{"formula": "VPdNi", "sg": "P-6m2", "xc": "HISS", "volume [Å³/atom]": 12.7}